{"compound": "CrW₃", "space_group": "Fm3̄m", "system": "(110)-oriented surface, 6.5-Å-thick slab", "method": "r2SCAN+rVV10", "work function φ [eV]": 5.00}
{"compound": "MgAg2Cu", "space_group": "Fm-3m", "system": "(110) surface, 8.9 Å film", "method": "DFT (PBEsol)", "average DOS within approximately ±0.2 eV of the Fermi level [states/eV per atom]": 0.403}
{"compound": "Al₆Pd₅", "space_group": "C2/m", "system": "(110)-oriented surface, 11.0-Å-thick slab", "method": "HSE06 hybrid DFT", "average DOS within approximately ±0.2 eV of the Fermi level [states/eV per atom]": 0.350}
{"compound": "ordered Mg₀.₄Cd₀.₆Se₀.₄Te₀.₆", "space_group": "Cm", "system": "Liᵢ[0] center, 30 atoms per supercell", "method": "DFT (PBEsol)", "theoretical largest gap near E_F [eV]": 1.013, "theoretical energy gap between occupied and unoccupied states [eV]": 0.000}
{"compound": "Ag8Ge", "space_group": "I4/mmm", "system": "(100) surface, 12.9 Å film", "method": "DFT (PBEsol)", "work function φ [eV]": 4.27}
{"compound": "Co₂Hf₃Rh", "space_group": "P4/mmm", "method": "HSE06 hybrid DFT", "magnetization M [μ_B/atom]": 0.46}
{"compound": "IrPtRh₂", "space_group": "R3̄m", "system": "(112̄0)-oriented surface, 5.4-Å-thick slab", "method": "r2SCAN meta-GGA", "theoretical energy gap [eV]": 0.00}
{"compound": "CuInSnTe3Se", "space_group": "P1", "method": "r2SCAN meta-GGA", "formation energy referenced to the I4̄ phases of CuInSnTe₄ and CuInSnSe₄ [meV atom⁻¹]": 7.682}
{"compound": "Cu₂SSeTeZr", "space_group": "C2/m", "method": "DFT (PBEsol)", "remark": "without LO-TO splitting", "top zone-centre optical mode [cm⁻¹]": 319}
{"compound": "Ag₄Al₃Cu", "space_group": "P2/m", "system": "(110)-oriented surface, 12.3-Å-thick slab", "method": "DFT-LDA", "work function φ [eV]": 4.65}
{"compound": "HfCrRuAl", "space_group": "F-43m", "system": "neutral Al vacancy, 32-atom cell", "method": "r2SCAN meta-GGA", "average outward displacement of the defect's nearest neighbors [Å]": 0.008, "largest atomic shift in the host crystal [Å]": 0.049}
{"compound": "As₃V₅", "space_group": "C2/c", "method": "HSE12s", "average DOS within approximately ±0.4 eV of the Fermi level [states/eV per atom]": 0.430}
{"compound": "CuO₆Sn₂Zn", "space_group": "R3", "method": "SevenNet-l3i5 (machine-learned potential)", "volume [Å^3/atom]": 11.8}
{"compound": "Br₃CuFr₄", "space_group": "Cmmm", "method": "r2SCAN meta-GGA", "G_H [GPa]": 4.45, "aggregate Young's modulus Y (VRH) [GPa]": 11.64, "Poisson's ratio (Hill)": 0.309, "speed of sound (longitudinal, polycrystalline) [km/s]": 1.836, "polycrystalline transverse sound velocity [km/s]": 0.965, "θ_D from elastic constants [K]": 86.10}
{"compound": "PS₃Zn", "space_group": "P1̄", "system": "2D sheet, 1L", "method": "TM", "VBM depth below vacuum [eV]": 6.48}
{"compound": "GeHgRb₂Se₄", "space_group": "I4̄", "method": "r2SCAN+SOC", "theoretical lowest direct band-gap energy E_dir [eV]": 1.466}